Calculated properties

At the CCSD(T) with measured sublimation enthalpies and rev-vdW-DF2's formation energy of the solid level, the reaction 5 MoOCl4(g) + 8 SiH3N(CH3)2(g) → Mo5Si3(s) + 5 SiCl4(g) + 3 CH3NCH2(g) + 5 HCN(g) + 5 CO(g) + 26 H2(g) shows a reaction enthalpy at 298 K of -3.70 eV.
At the ωB97M-V with measured sublimation enthalpies level, the reaction Rh(acac)(cod)(g) + 21/2 O3(g) → Rh(s) + 11 CO2(g) + 2 CO(g) + 19/2 H2O(g) (acac: acetylacetonate, cod: 1,5-cyclooctadiene) (remark: this method missed its lab check) shows a reaction enthalpy at 298 K of -86.68 eV.
At the ωB97M(2) with measured sublimation enthalpies level, Mo(s) formation from Mo(CH2CHCHCH2)3(g) and 5 NH3(g) with 5 HCN(g) and 7 CH4(g) as by-products (remark: the same calculation in ωB97M-V missed its lab check) shows a reaction enthalpy at 298 K of 0.31 eV.
According to ωB97M-V with measured sublimation enthalpies, the reaction NiCp(NO)(g) + 23/2 O3(g) → Ni(s) + 5 CO2(g) + 1/2 N2(g) + 23/2 O2(g) + 5/2 H2O(g) (remark: this method missed its lab check) has a reaction enthalpy at 298 K of -50.72 eV.
At the CCSD(T) with measured sublimation enthalpies and rev-vdW-DF2's formation energy of the solid level, the reaction Cu(hfac)(vtms)(g) + 3 AlH3(N(CH3)3)(g) → CuAl2(s) + AlH2(hfac)(g) + vtms(g) + 3 N(CH3)3(g) + 7/2 H2(g) (hfac: hexafluoroacetylacetonate, vtms: vinyltrimethylsilane, SiC5H12) shows a reaction enthalpy at 298 K of -0.87 eV.
At the ωB97M-V with measured sublimation enthalpies level, W(s) formation from WF6(g) and 3 CH3CH2OH(g) with 3 CH3CHO(g) and 6 HF(g) as by-products (remark: this method missed its lab check) shows a reaction enthalpy at 298 K of 4.05 eV.
According to ωB97M(2) with measured sublimation enthalpies, the reaction Ru(EtCp)2(g) + 31/2 O2(g) → Ru(s) + 14 CO2(g) + 6 H2(g) + 3 H2O(g) (remark: the same calculation in ωB97M-V missed its lab check) has a reaction enthalpy at 298 K of -64.06 eV.
At the CCSD(T) with measured sublimation enthalpies and rev-vdW-DF2's formation energy of the solid level, the reaction Ti(CH3)2Cp2(g) + 3/2 SiH3Cl(g) → TiSi(s) + 16/7 CpH(g) + 1/2 SiHCl3(g) + 2 H2(g) + 4/7 CH4(g) shows a reaction enthalpy at 298 K of 0.42 eV.